Computed values

| compound | space group | system | theory | result | experiment |
|---|---|---|---|---|---|
| zinc-blende GaN | F-43m | - | GGA-PBE | unit-cell parameter a 4.549 Å; density ρ 5.907 g cm⁻³; mean nearest-neighbour (NN) spacing 1.970 Å; shortest bond length from Ga to its first coordination sphere 1.970 Å; maximum first-shell bond length around gallium 1.970 Å | a = 4.54 Å (zincblende, transmission electron microscopy), density 6.095 g/cm³ (zincblende) |
| HfSnS₄ | No. 65 | - | GGA-PBE | atomic volume 23 Å³/atom | - |
| ScSb | No. 194 | - | AM05 | bulk modulus K 52 GPa | ScSb (Fm-3m): bulk modulus 58 GPa |
| CoNiSi4 | P4/mmm | +2% biaxial strain in the (001) plane | GFN1-xTB (tight binding) | energy relative to the unstrained structure 2.953 meV/atom; mean biaxial stress (tension positive) 1.583 GPa | - |